Within r2SCAN+rVV10, FeSrSiO₄ [I4̄, #82] is found to have a theoretical density of 4.11 g/cc and a cohesion energy of 5.96 eV per atom.

VCrNiO₇ [P1, #1] was studied in r2SCAN+U, where its calculated Eg (direct) equals 1.02 eV.

MnCaH₃ [Pm3̄m, #221] was studied in r²SCAN, where its largest local moment equals 2.77 μ_B, its magnetisation μ0M equals 0.79 T, its abs((N_↑ − N_↓)/(N_↑ + N_↓)) at EF equals 73 % and its energy by which FM order is favored over the best competing order equals 44 meV per magnetic atom.

Within r2SCAN+D4, SbBr2F [Pnma] is found to have a theoretical density of 4.30 g/cc.

ordered LiTa₀.₅Nb₀.₅O₂ [P6̄m2, #187] was studied in r²SCAN, where its average volume per atom equals 9.7 Å³ per atom.

Within r²SCAN, Th₅Pb₂O₁₂ [I4/mmm, #139] is found to have a r2SCAN electronic dielectric constant of 4.88.

Within r²SCAN, RbAg2F7 [C2/c] is found to have a calculated bandgap of 1.41 eV.

Within HSE06, AuCuNa₂O₄ [P2/c, #13] is found to have a calculated bandgap of 2.16 eV.